At the r²SCAN+rVV10 level, MnSeS in P3m1 (m/n superlattice, m = 1, n = 1) shows a net spin moment of 1.0 μ_B/atom.
According to DFT (LDA), ZrTaNbMoS₈ in Pm (m/n superlattice, m = 2, n = 2) has a net spin moment of 0.0 μ_B/atom.
According to PBEsol+SOC, PuSn₂ in P6/mmm has a net spin moment of 1.8 μ_B/atom.
According to DFT (r2SCAN), MnPtNi₂ in I-4m2 (remark: not the ground state) has a net spin moment of 1.4 μ_B/atom.